At the PBEsol level, the band of the symmetric C-H stretch of CH3 bonded to C (mixed with the antisymmetric C-H stretch of CH3 bonded to N; one mode per cell) at the reacting site before the step O-Hf(NEtMe)(OH)2* + H2O → O-Hf(OH)3* + HNEtMe (earlier: Hf(NEtMe)4 binds at O-H and loses NEtMe as HNEtMe, then H2O replaces the grafted group's NEtMe with OH, releasing HNEtMe (twice)) on alpha-cristobalite SiO2 (101) surface carrying 4.9 × 10¹⁴ single silanols/cm² (1.6 nm² per periodic cell) (remark: not checked against measurements; rough, from few k-points) shows an infrared intensity (per cell, summed over both in-plane directions) of 24 km/mol.